First-principles data

Si(111):Cl (1 Cl on each outermost Si), one impact of a neutral 50 eV Ar atom, at normal incidence onto a 0 K slab, aimed 0.1 Å from the highest Si, flight line 0.10 Å from Cl (height 2.1 Å above the top) and 0.10 Å from Si (at the top) / r2SCAN molecular dynamics (remark: one trajectory, not a mean) / shortest distance reached between the projectile and any chlorine atom 1.34 angstrom / shortest distance reached between the projectile and any silicon atom 3.12 angstrom / maximum E_recoil over all Si atoms of the slab 37.87 eV / maximum E_recoil over all Cl atoms of the slab 26.50 eV